Calculations on B₂Cr₂V in P4/mbm with DFT (r2SCAN) yield a formation energy of -0.45 eV/atom.
Calculations on HoCrTeO6 in P-31c with r2SCAN+U yield a mean spins with what they induce (Cr) of 3 μB.
With DFT (r2SCAN), we obtain for Ba₅Si₄ in C2/m a shear modulus of 17.7 GPa, a Young's modulus of 44.3 GPa, a Poisson ratio of 0.25, a density of 4.39 g/cm³, a hydrostatic bulk modulus of 26.8 GPa and a universal anisotropy index of 1.8.
Calculations on the 121Sb Mössbauer effect in La₂PdPtSb₂ in P3m1 with r2SCAN+rVV10 yield a mean isomer shift against InSb of 1.94 mm/s.